First-principles data

transition-state theory on r2SCAN+rVV10 run on clean ruthenium (0001) surface, reaction [C6H17N2Si]* + Hf(OtBu)4 → OtBu* + [C6H17N2Si]Hf(OtBu)3* (Hf(OtBu)4 = tetrakis(tert-butoxo)hafnium) at a full inhibitor layer of bis(dimethylamino)dimethylsilane (bound by SiMe2(NMe2)2 → SiC6H17N2* + ½ H2; 1.9 per nm²), less one molecule per cell,, 1.57 nm² cell, gas at 10 Pa (remark: not checked against measurements; from a constrained structure, not a true saddle; with estimated vibrations) finished: log10 of the pre-exponential factor for the reaction from the adsorbed state in s⁻¹ at 250 °C = 11.8, common logarithm of the forward reaction rate coefficient (per second, from the adsorbed state) at 250 °C = -16.5
transition-state theory on r2SCAN+rVV10 run on clean cobalt (0001) surface, reaction HfCp(OMe)3 → Hf(OMe)3* + C5H5* (HfCp(OMe)3 = (cyclopentadienyl)trimethoxohafnium), 0.84 nm² cell, gas at 10 Pa (remark: this method missed its lab check on sticking probabilities; crowded by its periodic images; the saddle covers only part of the step; the saddle may be that of another motion; with estimated vibrations) finished: log10 of the pre-exponential factor for the reaction from the adsorbed state in s⁻¹ at 250 °C = 12.2, common logarithm of the forward reaction rate coefficient (per second, from the adsorbed state) at 250 °C = 6.1